DFT results

Within RPBE on rescaled r²SCAN geometries, a free-standing 0.59 nm thick (001) film of TaAs in I41md (4 atomic layers, unlike faces with the top one Ta-terminated, with 8.4 H atoms/nm² adsorbed in an ordered layer on the top face) (remark: not checked against measurements) is found to have an adsorption energy per H atom (against ½ H2, negative if bound, without zero-point energy) of -0.84 eV.